Simulation summary

- cubic intermetallic MgZrPdAg [#216]: PET-OMAD-S (machine-learned potential) cell volume per atom 17.7 Å³ per atom
- B20 PtAl, +1.5% [110]/[001] shear strain: r²SCAN (remark: without LO-TO splitting) ω_max(Γ) 344 cm^-1
- SrMg2H6 [P-31m], -1.5% biaxial strain in the (11-20) plane: PBEsol elastic strain energy 1.272 meV/atom, mean in-plane stress (negative in compression) -0.975 GPa
- rhombohedral intermetallic Nb3Mo3CuAl [#146]: r²SCAN lattice parameter a 7.120 Å, lattice parameter c 8.686 Å, ρ_calc 8.583 g/cc, average distance from each atom to its closest neighbor 2.568 Å